DFT results

| Formula | Case | Method | Remark | Zn 2p3/2 core-level binding energy (CLBE, from the surface's pre-adsorption vacuum level, aligned to one measured peak) [eV] |
|---|---|---|---|---|
| adsorbate-free wurtzite-type ZnO(10-10) | surface Zn atom (bonded to 3 O, and to Cl of the adsorbate; 0.1 Å above the adsorbate-free surface's top heavy atom) beside reacted SiMe3Cl (split into C3H9Si (on O) and Cl (on Zn)), surface coverage 0.75 nm⁻² | PBEsol ΔSCF on r²SCAN+rVV10 geometries | its lab check passed, but had no case like this; its calibration, in a metal, may not carry over; other products may be lower | 1026.98 |